| Compound | Symmetry | System | Functional | Mean density of states in a window of roughly ±0.2 eV centred on E_F [states/eV per atom] |
|---|---|---|---|---|
| Li7 Pt1 | Fm3̄m | - | DFT (r2SCAN) | 0.322 |
| VMo8 | I4/mmm | +1.6% biaxial strain in the (001) plane | hybrid DFT (HSE06) | 0.426 |